DFT results

compound, symmetry, system, theory, result
orthorhombic TaNb5P6, Imm2, -, GGA-PBE, unit-cell parameter a 3.341 Å; unit cell dimension b 10.04 Å; unit-cell edge length c 11.42 Å; density ρ 7.209 g/cm^3; mean nearest-neighbour (NN) spacing 2.539 Å; minimum nearest-neighbour distance 2.539 Å
zincblende AlP, -, "P-site As, 1 in 16", GGA-PBE, unit-cell parameter a 5.519 Å; mean dopant–neighbour distance over the 4 closest atoms 2.455 Å; atomic volume change ΔΩ/Ω0 0.743 %
hexagonal ordered W0.25Mo0.75Te2, P-6m2, -, rVV10, unit-cell parameter a 3.598 Å; unit-cell edge length c 28.47 Å
C15 ScNi2, -, "Ni-site Cu, 1 in 16", GGA-PBEsol, unit-cell parameter a 6.827 Å; mean dopant–neighbour distance over the 6 closest atoms 2.418 Å; atomic volume change ΔΩ/Ω0 0.522 %
trigonal Si3Ge2Sn, P3m1, -, GGA-PBEsol, unit-cell parameter a 4.033 Å; unit-cell edge length c 9.878 Å
monoclinic ordered Zr0.5Ti0.5Si, P2_1/m, "Si-site Zn (next to 2 Si, 4 Ti and 3 Zr), under +1% of biaxial strain in the (100) plane (on the ordered crystal's own axes), 25% Zn", GGA-PBE, unit-cell parameter a 5.232 Å; unit cell dimension b 3.761 Å; unit-cell edge length c 6.879 Å; mean dopant–neighbour distance over the 9 closest atoms 2.704 Å; atomic volume change ΔΩ/Ω0 1.481 %
trigonal SnBi2Sb2Te7, P-3m1, "Sb-site Si, 25% Si", PBE+D3(BJ), unit-cell parameter a 4.302 Å
cubic ScLiSn, F-43m, -, GGA-PBE, unit-cell parameter a 6.322 Å